Computed values

orthorhombic RuPt<sub>2</sub> [#71], neutral Pt vacancy (VPt), 27-atom simulation cell, Pt-rich chemical potentials; DFT-PBE; E<sub>form</sub> 1.4 eV
TaSe<sub>2</sub>, neutral Ta vacancy (VTa) in a sheet, 36-atom simulation cell, Se-rich chemical potentials; DFT-PBE (remark: doubtful); E<sub>form</sub> 0.4 eV
trigonal NiTeSe [#156], neutral Te vacancy (VTe), 27 atoms per supercell, pure elements as reference; r2SCAN+D3(BJ); E<sub>form</sub> 1.3 eV
Al₂GaInSb₄ [P3m1], neutral In-site vacancy (V_In), relative to the pure elements, supercell of 32 atoms; PET-OMat-S (machine-learned potential); E<sub>form</sub> 1.8 eV
In5Ga3N8 [P-4], neutral H interstitial, 32-atom cell, from the pure elements; DFT-PBE; E<sub>form</sub> 1.0 eV
trigonal Sr<sub>2</sub>CaF<sub>6</sub> [#164], neutral Sr-on-Ca antisite defect (SrCa), 36 atoms per supercell, pure elements as reference; PW91 (remark: doubtful: it includes the strain energy of another functional's geometry); E<sub>form</sub> 0.3 eV
trigonal W<sub>3</sub>MoS<sub>3</sub>Se<sub>5</sub> [#156], neutral S-on-Se antisite defect (SSe) (site 2 of 5), 36 atoms per supercell, pure elements as reference; SevenNet-0+D3(BJ) (machine-learned potential); E<sub>form</sub> -0.5 eV
tetragonal InHF<sub>2</sub> [#123], neutral H self-interstitial (H<sub>i</sub>), 32 atoms per supercell, pure elements as reference; DFT-PBE; E<sub>form</sub> 2.3 eV